DFT results

In2GaSb3 [P3m1]
functional: PET-OMat-S (machine-learned potential)
atomic volume: 34 Å³ per atom

tungsten boride WB<sub>4</sub> [No. 71], (001) biaxial strain, ε = -0.75%
functional: PBE
DOS within ~0.2 eV of E<sub>F</sub>: 0.086 states/eV per atom

sodium lanthanum zirconium oxide NaLaZr<sub>2</sub>O<sub>6</sub> [No. 44]
functional: MACE-MPA-0+D3(BJ) (machine-learned potential)
structural energy difference relative to the I-42m form: -20.05 meV per atom

δ′-Ti<sub>2</sub>N, (001) biaxial strain, ε = -1.5%
functional: optB88-vdW
N(E<sub>F</sub>): 0.374 states/eV per atom